Calculated properties

solid Gd(bipy)(C6H9O2)3 (C6H9O2 has SMILES CCC(=O)C=C(C)[O-]), hypothetical molecular crystal built by substitution into the Er analogue's structure, P21/c, 4 f.u. per primitive cell
functional: r²SCAN+rVV10//rev-vdW-DF2
remark: the same calculation in rev-vdW-DF2 missed its lab check on differences between like compounds
energy of sublimation in the static-lattice approximation: 226.6 kJ mol⁻¹
enthalpy of sublimation at 298 K, estimated as the static sublimation energy minus 2RT: 221.6 kJ mol⁻¹

gas-phase conversion of Ti(NH2)3Br to Ti(NH2)4 via protonolysis by NH3 with release of HBr
functional: PW6B95-D3(BJ)//ωB97X-D3(BJ)
remark: the same calculation in ωB97M-V missed its lab check on transition metals' reaction enthalpies
enthalpy change of the reaction at 298 K: 106.5 kJ mol⁻¹

bixbyite Y2O3, Hf_{Y}–N_{O} pair, charge -1, spin 1/2, on the Y site with 6 O at a mean 2.28 Å, about C1 symmetry, nucleus: Y with 6 O at 2.28 to 2.36 Å, with the most spin
functional: DFT-HSE06
remark: hardly checked against measurements for such a metal; the orbital term is left out, and may be large; the isotropic part lacks core polarization
⁸⁹Y Fermi contact coupling a_iso: -46.0 MHz
axial component b of the ⁸⁹Y hyperfine tensor (where A∥ = a + 2b): -2.10 MHz

AlN, Ga_{Al}–O_{N} pair, charge 0, spin 1/2, about Cs symmetry, nucleus: N with 4 Al at 1.89 to 1.90 Å, 3.6 Å from the atom with the most spin, mean of 2 alike
functional: PBEsol on HSE06 geometries
remark: this charge is never the stable one
isotropic hyperfine parameter A_iso of ¹⁴N: 7.74 MHz
¹⁴N dipolar HFCC A_dip (A∥ = A_iso + 2A_dip): 0.41 MHz
quadrupolar coupling constant CQ for nitrogen-14: 0.26 MHz
Voronoi spin population of the atom: 0.013 electrons

α-quartz SiO2, Hf_{Si}–Mg_{Si} pair, charge -1, spin 1/2, about C1 symmetry, nucleus: Si with 4 O at 1.61 to 1.65 Å, 4.15 Å from the atom with the most spin
functional: r²SCAN on HSE06 geometries
remark: HSE06, which gave the structure, may spread the hole too far
Voronoi spin population of the atom: 0.000 electrons

non-crystalline In–Ga–Zn oxide with [In]:[Ga]:[Zn] = 3:2:1, O atom (bonded to 2 In, 1 Ga and 1 Zn; 3.51 Å from the defect) at an O vacancy holding one H (charge -1; as H on metal; the missing O was bonded to 1 In and 2 Ga; nearest metals Ga at 1.8 Å, In at 2.4 Å, Ga at 2.8 Å, In at 3.4 Å and Ga at 3.5 Å)
functional: DFT-r2SCAN
remark: not checked against measurements; a learned potential made the glass; it may ionize in a larger cell; metals trap two of the electrons, and in HSE06 such forms are almost never as stable as charge +1; without the cell's charged background, about 0.2 eV higher per unit of positive charge; with the core hole its sign may differ
initial-state O 1s core-level shift (CLS) from the mean O binding energy in the defect-free film: -0.13 eV
initial-state O 1s core-level binding energy shift relative to the same atom in the defect-free structure: -0.09 eV

bare Ru(0001), band of the twist of CH2 bonded to C and three Ru (mixed with the rock of CH3 bonded to C; one mode per cell) at the reacting site before the step Et* → CH2=CH2* + H* (earlier: Et is adsorbed alone), 1.0 nm² cell
functional: r²SCAN+rVV10
remark: such values missed their lab check in r2SCAN+rVV10
harmonic vibrational frequency: 1346 cm-1
ν̃_harm with H replaced by ²H: 998 cm-1

TiSi2 (Cmcm, no. 63), Ni diffusion via vacancies, on the Ti site, paired with a V_Ti, axes a < c < b
functional: RPBE on r²SCAN geometries
remark: not checked against measurements
binding energy of the solute–vacancy pair (positive values mean binding): 0.07 eV

surface reaction SiClI(ads) → SiI(ads) + Cl(ads) on ScSi(010) with mixed Sc/Si termination (c < a < b)
functional: optB88-vdW//rev-vdW-DF2
remark: the same calculation in rev-vdW-DF2 missed its lab check; the saddle is mainly another motion than the bond's breaking
intrinsic activation energy of the surface step, from the adsorbed reactant: 0.02 eV

InP, V_{In}–H_{i} pair, charge -1, spin 1/2, about Cs symmetry, nucleus: P with 4 In at 2.56 to 2.57 Å, 4.05 Å from the atom with the most spin
functional: DFT-HSE06
remark: the isotropic part lacks core polarization
³¹P principal hyperfine coupling constant (smallest in magnitude): 14.7 MHz
³¹P A-tensor principal component of second-largest magnitude: 15.4 MHz
largest-magnitude eigenvalue of A(³¹P): 59.6 MHz

an O dangling bond (backed by one Si) with F in place of the O near the interface of SiO2 on Si0.75Ge0.25(001) strained to Si, 5.4 Å into the amorphous SiO2 from interface 1
functional: HISS
remark: one site in one model; not checked against measurements
passivation energy with atoms taken from or released to F2 and O2 molecules, EF at mid-gap of Si0.75Ge0.25 (negative exothermic): -3.15 eV

HfO2/SiO2 on Si0.5Ge0.5(001) pseudomorphically strained to Si, Si atom (bonded to 1 F at 1.60 Å, 1 O at 1.62 Å, 1 Si at 2.32 Å and 1 Ge at 2.37 Å; bonded to the added F; 0.5 Å into the Si0.5Ge0.5 from the Si0.5Ge0.5/SiO2 interface at the channel's lower face) at a Si dangling bond (backed by one Ge, one O and one Si) with added F (charge 0; 0.2 Å into the amorphous SiO2 from the Si0.5Ge0.5/SiO2 interface at the channel's lower face) in a stack
functional: HSE06 ΔSCF
remark: atoms' shifts narrowly missed their lab check; one small model of the interface; the alloy is an ordered stand-in; the frozen core made Si's shifts 12% too large in test molecules
Si 2p binding energy shift with respect to the same atom without the defect: 0.84 eV

surface-hydroxylated m-ZrO2(-111) (4.5 OH_br/nm²), surface Zr atom (bonded to 6 O, and to F of the adsorbate; 1.6 Å below the adsorbate-free surface's top heavy atom) beside intact adsorbed BF3, surface coverage 0.75 nm⁻²
functional: r²SCAN+rVV10
remark: a bond of the surface opens
min. Zr-O bond distance: 2.00 Å
largest bond length d(Zr–O): 2.39 Å
interatomic distance of the Zr-F bond (substrate to adsorbate): 2.37 Å

Al2O3 on GaAs(001) (As-term.), As atom (bonded to 2 Ga at 2.52 to 2.57 Å and 1 As at 2.53 Å; 0.0 Å from the defect's centre; 0.7 Å into the GaAs from the interface) at an As dangling bond (backed by two Ga and one As) (charge -1; 0.7 Å into the GaAs from the interface) in a stack
functional: PBEsol ΔSCF on HSE06 geometries
remark: atoms' shifts narrowly missed their lab check; one small model of the interface
As 3d binding energy shift with respect to the same atom without the defect: -0.87 eV
initial-state contribution to the As 3d core-level shift relative to the same atom without the defect: -0.69 eV
final-state term of ΔEB(As 3d) relative to the same atom in the defect-free model: -0.18 eV

ordered Hf0.5Zr0.5O2 (Pc, no. 7), Al_{Hf}–W_{Hf} pair, polar orthorhombic phase, Hf and Zr in alternate (001) planes, charge -1, spin 1, about C1 symmetry, nucleus: Hf with 7 O at 2.05 to 2.26 Å, 3.54 Å from the atom with the most spin
functional: PBEsol on HSE06 geometries
remark: hardly checked against measurements for such a metal; the isotropic part lacks core polarization
¹⁷⁷Hf isotropic hyperfine parameter a_iso: 3.84 MHz
¹⁷⁷Hf dipolar HFC A_dip (A∥ = A_iso + 2A_dip): 0.28 MHz

non-crystalline In–Ga–Zn oxide with [In]:[Ga]:[Zn] = 3:1:1, O atom (bonded to 2 In and 1 Ga; 2.80 Å from the defect) at an O vacancy with one H 2.9 Å away (charge -1; as H on metal; the missing O was bonded to 2 In, 1 Ga and 1 Zn; the metals nearest to the vacant site are Ga at 1.4 Å, In at 2.0 Å, In at 2.2 Å, Zn at 2.4 Å and Ga at 3.2 Å)
functional: DFT-r2SCAN
remark: such values missed their lab check; a learned potential made the glass; the structure isn't a minimum in HSE06; it may ionize in a larger cell; metals trap two of the electrons, and in HSE06 such forms are almost never as stable as charge +1
¹⁷O quadrupolar coupling constant C_Q: 5.15 MHz
quadrupolar asymmetry parameter ηQ: 0.30

N dangling bond (backed by two Si) with added F near the interface of Si3N4 on the polar faces of GaN, 1.8 Å from the N-face GaN (000-1) interface (interface 2) into the amorphous Si3N4
functional: DFT-r2SCAN
remark: one site in one model; the site was built around H, so may be tight; a lower structure may be missing; a nearby site is lower; a lower state of another sort isn't counted; not checked against measurements
binding energy Eb referenced to an isolated F atom, positive for a bound state, with the defect charge unchanged at 0: 2.27 eV

thermal ALD of Ir on Ir(100) from Ir(acetylacetonate)(CO)2, followed by O2, doses: 10 Pa for 2 s then 100 Pa for 10 s, with 5 s purges, acac: acetylacetonate
functional: a mean-field microkinetic model on r²SCAN+rVV10//rev-vdW-DF2 (worse than guessing on published processes)
remark: this model missed its lab check; the model has no sink for the precursor's carbon, so any that stays limits growth; self-limited growth
net Ir deposition per ALD cycle at 100 °C: 2.9 atoms/nm²
net Ir deposition per ALD cycle at 200 °C: 2.9 atoms/nm²
net Ir deposition per ALD cycle at 300 °C: 2.8 atoms/nm²
net Ir deposition per ALD cycle at 400 °C: 2.6 atoms/nm²

HfO2/SiO2 on Si0.75Ge0.25(001) pseudomorphically strained to Si, O atom (bonded to 2 Si at 1.62 Å with an angle of 147°; 3.4 Å from the defect's centre; 2.5 Å into the amorphous SiO2 from the Si0.75Ge0.25/SiO2 interface at the channel's upper face) at a Si dangling bond (backed by one Ge, one O and one Si) with added CH3 (charge 0; 0.2 Å into the amorphous SiO2 from the Si0.75Ge0.25/SiO2 interface at the channel's upper face) in a stack
functional: r²SCAN ΔSCF on HSE06 geometries
remark: atoms' shifts narrowly missed their lab check; one small model of the interface; the alloy is an ordered stand-in
O 1s XPS chemical shift from the mean line inside the amorphous SiO2 on the top face of the channel in the defect-free stack: 0.00 eV

ZrSi2 (Cmcm, no. 63), Mo_{Si} center, most favorable crystallographically distinct site, rich conditions limited only by the pure elements or spontaneous vacancies, no other intermetallics or compounds included
functional: DFT-r2SCAN
remark: not checked against measurements
heat of solution of bulk molybdenum at the Zr-rich limit: 1.02 eV
heat of solution of bulk molybdenum at the Si-rich limit: 1.81 eV

Mo(110)/m-HfO2(010)/Mo(110) (+5.6 O/nm²), Hf atom (bonded to 1 N at 2.03 Å and 5 O at 2.11 to 2.21 Å; bonded to the added N; 3.2 Å into the monoclinic HfO2(010) from the electrode's outer plane) at N on O's site (4.5 Å into the monoclinic HfO2(010) from the electrode's outer plane) in a stack
functional: r²SCAN ΔSCF
remark: atoms' shifts narrowly missed their lab check; one small model of the interface; without the defect, a final state screened by an electron from the metal, up to 1 eV under the poorly screened one; the frozen core made Hf's shifts 21% too large in test molecules
Hf 4f binding energy shift with respect to the same atom without the defect: -0.49 eV

GaN(0001) surface with 75% of the surface Ga sites terminated by OH and 25% by H2O, band of the torsion of OH bonded to Ga (mixed with the Ga-O stretch of OH2 bonded to Ga; the 3rd highest in wavenumber of 4 such; one mode per cell), 1.0 nm² per periodic cell
functional: rev-vdW-DF2
remark: not checked against measurements; the slab has an unscreened polarization field
IIR per cell (E ⊥ surface): 0.7 km/mol

SiH4* → SiH3* + H* on CoSi(100) (Co/Si-terminated) with 2.6 nm⁻² of preadsorbed acetylacetonate, 1.56 nm² cell, acac: acetylacetonate
functional: optB88-vdW//rev-vdW-DF2
remark: the same calculation in rev-vdW-DF2 missed its lab check on clean surfaces' barriers; the barrier may be too high, as the path starts above the reactants' lowest state; any barrier to entering the layer is left out; the top lies below the separated reactants or products
TS energy vs. gas-phase reactant: -0.38 eV

Si0.5Ge0.5(100)-(2×1):Cl surface with one Cl bonded to each dimer atom, recoil ejection of GeCl from the surface, whole GeCl group kicked along the outward surface normal, 3 Ge–Si bonds to the surface, group's Ge atom 2.09 Å below the topmost atom, 1.22 nm² cell, 0 K
functional: PBEsol on r²SCAN geometries
remark: not checked against measurements
rigid separation energy of neutral GeCl from the surface (no atoms relaxed): 5.38 eV

H-terminated InN(0001) apart from the reaction site, reaction SiH3* + H* → SiH4(g) (recombinative desorption) at two neighbouring top atoms (In-SiH3 and In-H), 75% H coverage of the top-layer atoms, lateral cell area 1.30 nm²
functional: rev-vdW-DF2//r²SCAN+rVV10
remark: not checked against measurements; its electronic state is in doubt
reaction energy to the adsorbed products, before desorption: 0.52 eV
E_des (product): 0.31 eV

m-HfO2(-111) (clean), reaction WCl5 → WCl4* + Cl* (dissociative adsorption), in-plane supercell area 1.31 nm²
functional: r²SCAN+rVV10
net Bader charge of the reacting Hf atom at the saddle point: 2.70 e
net Bader charge of the reacting O atom at the saddle point: -1.11 e
net Bader charge of the reacting W atom at the saddle point: 2.40 e
net Bader charge of the reacting Cl atom at the saddle point: -0.68 e

reaction Rh(C2H4)2(acac)* → Rh(C2H4)(acac)* + C2H4* on Rh(211) precovered with 11.2 B per nm², 1.78 nm² cell, acac: acetylacetonate
functional: optB88-vdW//rev-vdW-DF2
remark: the same calculation in rev-vdW-DF2 missed its lab check on clean surfaces' barriers; DFT didn't follow the whole path; it binds differently on the clean surface
ETS(covered) − ETS(clean), both relative to the gas phase: -0.19 eV

TiTaN2 (I41/amd, no. 141), bound H–vacancy pair, with the vacancy on the Ti site,, H coordinated to 1 N, host N in off-lattice positions
functional: DFT-r2SCAN
remark: the real crystal is probably full of vacancies, unlike this ideal one; rough, from a coarse k-mesh
relaxation volume: -1.8 Å3

reactant complex of the gas-phase abstraction Al(CH3CH(CH3)O)(CH3)2 + O → Al(CH3CH(CH3)O)(CH2)(CH3) + OH, spin multiplicity 3
functional: PBE0-D3(BJ)//ωB97X-D3(BJ)
remark: not checked against measurements
enthalpy relative to the separated reactants at 298 K: -152.7 kJ mol⁻¹

wurtzite Al0.67Sc0.33N co-doped with Ca (4.17% of cation sites) and Hf (4.17% of cation sites), zero stress, single Al28Sc16Hf2Ca2N48 SQS, monodomain state
functional: r²SCAN+rVV10
remark: not checked against measurements
stiffness coefficient C11: 285 GPa
stiffness coefficient C12: 149 GPa
stiffness coefficient C13: 134 GPa
stiffness coefficient C33: 190 GPa
stiffness coefficient C44: 97 GPa

oxidation of the Ge–Ge bond in the Ge model cluster Ge(GeH3)(OH)F-GeH3 by aqueous H2O2, 3 additional explicit water molecules, 1 M etchant, stepwise oxidation
functional: ωB97M-V/SMD//B3LYP-D4
remark: this method missed its lab check
electronic energy of the reactant complex relative to the isolated reactants: -40.2 kJ mol⁻¹
electronic energy ΔE of transition state 1 (2 hydrogen transfers and Ge–O bond formation) referenced to the free reactants: 12.4 kJ mol⁻¹
Eel(adduct intermediate) − Eel(separated reactants): 3.0 kJ mol⁻¹
electronic energy of the second transition state relative to the separated reactants (Ge-O forms, Ge-Ge breaks and O-O breaks): 58.5 kJ/mol
ΔE_elec of the product complex vs. separated reactants: -420.3 kJ mol⁻¹

elementary step MoO2Br2* → MoOBr2* + O* on Al-covered Mo(321) with 5.4 preadsorbed Al atoms per nm², slab cell with a surface area of 1.11 nm²
functional: rev-vdW-DF2
remark: this method missed its lab check on clean surfaces' barriers
TS energy vs. gas-phase reactant: -5.08 eV
ETS(covered) − ETS(clean), both relative to the gas phase: 1.17 eV